Simulation summary

Si(111), with one H on each top Si atom, after 7.8 exchanges per nm² of H for F, one impact of a neutral 25 eV Ar atom, incident along the normal, on a line that passes 1.72 Å from F 1.6 Å above the top and 1.72 Å from Si at the top, slab at 0 K by r2SCAN molecular dynamics (remark: not checked against measurements; the slab is thin for this impact; one trajectory, not a mean) -> exit energy of the reflected Ar 1.41 eV, fraction of incident energy retained by the reflected Ar 5.6 %, Ar reflection angle (from the surface normal) 22 deg, scattering angle of reflected Ar relative to the incident direction 158 deg